formula	symmetry	system	theory	result
VWN2	Pmn21	+3% biaxial strain in the (001) plane	PET-OMat-S (machine-learned potential)	volume per atom 11.7 Å^3/atom
ScAlO3	R32	-	DFT (PBEsol)	calculated band-gap energy 4.41 eV